First-principles data

Q: What does DFT (r2SCAN) give for a substitutional titanium impurity at the scandium site in ScPt$_2$Zn$_3$ (P6/mmm) (1 out of 6)?
A: The cell length a is 5.084 Å, the c-axis lattice parameter is 4.287 Å, the mean dopant–neighbour distance over the 6 closest atoms is 2.910 Å and the volume change per atom is -0.688 %.